Calculated properties

Crystal; Space group; System; Functional; Remark; Result
CuScSe₂; P2/m; Te atom occupying a Se lattice site (next to 2 Cu and 3 Sc), 1/16 substitution; HSE06 hybrid DFT; -; "calculated widest gap near the Fermi level 0.996 eV; calculated gap between filled and empty levels 0.996 eV"
ZnGeSbP; I212121; -; r2SCAN meta-GGA; -; mean distance from Sb to its 4 nearest neighbours 2.601 Å
PdV₂Ta₃; Cmmm; -; DFT (PBEsol); -; "density of states within about 0.4 eV of the Fermi level 0.997 states/eV per atom; energy of mixing from V5Pd and Ta5Pd in the Cmmm structure 9.256 meV/atom"
Rh3PtGa2; P2/m; -; r2SCAN meta-GGA; -; "lattice constant a 4.540 Å; lattice constant b 2.847 Å; lattice constant c 6.552 Å"
Rh2ZnGe; Fm-3m; neutral Ge-on-Zn antisite, 32-atom cell, from the pure elements; HSE06 hybrid DFT; doubtful: it includes the strain energy of another functional's geometry; formation energy 1.1 eV
V3P; Pm-3n; neutral P vacancy, 32-atom cell, V-rich; r2SCAN-L; doubtful: it includes the strain energy of another functional's geometry; formation energy 3.4 eV
C15 Co₂Ti; Fd-3m; Ag atom occupying a Ti lattice site, 1/16 substitution; DFT (PBEsol); -; substitution energy 1.6 eV
UIrAl; P-62m; (10-10) surface, 11.8 Å film; DFT (PBEsol); -; "density of states within about 0.2 eV of the Fermi level 1.861 states/eV per atom; spin polarisation near the Fermi level 56.33 %; largest spin moment on one atom 1.932 μB"
TlSr₂SbO₆; R-3; neutral Sr vacancy, 30-atom supercell, referenced to the pure elements; r2SCAN meta-GGA; -; formation energy 10.1 eV
Al₃Ti; I4/mmm; Hf atom occupying a Ti lattice site (site 1 of 2), 25% Hf-doped; revTPSS; -; density of states within about 0.4 eV of the Fermi level 0.365 states/eV per atom
Ge₂Sb₄STe₇; Cm; neutral S antisite on the Ge site (6-fold site), 42-atom supercell, referenced to the pure elements; r2SCAN+rVV10; doubtful: it includes the strain energy of another functional's geometry; formation energy 1.0 eV
Mo₂C; R-3m; (11-20) face, 7.4 Å thick film; PET-OMat-S (machine-learned potential); -; surface energy 2.9 J/m²
W₄Nb; C2/m; -; DFT (PBEsol); without LO-TO splitting; highest zone-center phonon 250 cm⁻¹
Cu₂PtRh; R3m; (11-20) face, 8.0 Å thick film; HSE06 hybrid DFT; -; calculated band gap 0.0 eV
AsP; -; Ge atom occupying an As lattice site in a sheet, 6.25% Ge-doped; HSE06 hybrid DFT; -; ionization energy 5.9 eV
CaSO4; P6422; Se substituting for S, 1 in 6; vdW-DF3-opt2; doubtful: it includes the strain energy of another functional's geometry; substitution energy 3.6 eV